Computed values

* loss of one F atom from adsorbed MoF6 to the Mo(110) surface, leaving MoF5* and F*, at a hydrogen precoverage of 10.7 atoms per nm², slab area 1.12 × 10⁻¹⁴ cm² per cell: harmonic transition-state theory on RPBE//rev-vdW-DF2 (remark: the barrier may be too low, as DFT didn't follow the whole path; no saddle was found on the path; may be too fast, as any rise to the separated fragments isn't counted) log10 of the reaction probability per collision from the gas (300 °C, if the layer doesn't block it) 0.0
* reaction Ru(acac)2(CO)2* → Ru(CH3C(O)CHC(CH2)O)(acac)(CO)2* + H* on Ru(0001) precovered with 7.5 H per nm², 1.59 nm² cell, acac: acetylacetonate: harmonic transition-state theory on r2SCAN+rVV10//rev-vdW-DF2 (remark: the same calculation in rev-vdW-DF2 missed its lab check on clean surfaces' barriers; any barrier to entering the layer is left out; may be too fast, as any rise to the separated fragments isn't counted) log10 of the reaction probability per collision from the gas (300 °C, if the layer doesn't block it) 0.0
* N2H4* → NH2NH* + H* on Rh(111) already carrying 3.0 × 10¹⁴ CH2CHCH2/cm², slab area 1.01 × 10⁻¹⁴ cm² per cell: harmonic transition-state theory on r2SCAN+rVV10//rev-vdW-DF2 (remark: the same calculation in rev-vdW-DF2 missed its lab check on clean surfaces' barriers; any barrier to entering the layer is left out; the slab's lower magnetic state isn't used) log10 of the reaction probability per collision from the gas (300 °C, if the layer doesn't block it) 0.0